DFT results

With PBEsol, we obtain for Sr3Lu4O9 (space group R3) a hole mass (harmonic mean over directions) of 1.204 m_e, a shear modulus (Hill average) of 55.65 GPa, a Young's modulus (Hill average) of 145.5 GPa, an elastic constant C11 of 216.7 GPa, an elastic constant C12 of 102.7 GPa and an elastic constant C13 of 63.40 GPa.
With r²SCAN, we obtain for Cs2PoCl6 (space group Fm-3m) a hole mass (harmonic mean over directions) of 2.441 m_e and a highest zone-centre vibration of the computed cell of 285.2 cm⁻¹.
Calculations on Mg2LaTaO6 (space group P21/c) with r²SCAN (remark: doubtful) yield a hole mass (harmonic mean over directions) of 1.058 m_e.
With PBEsol, we obtain for Tl2PdClBr3 (space group Amm2, orthorhombic) a hole mass (harmonic mean over directions) of 0.458 m_e, a shear modulus (Hill average) of 8.11 GPa, a Young's modulus (Hill average) of 20.89 GPa, a Poisson's ratio (Hill average) of 0.288, a longitudinal speed of sound in a polycrystal of 2.157 km/s and a transverse speed of sound in a polycrystal of 1.177 km/s.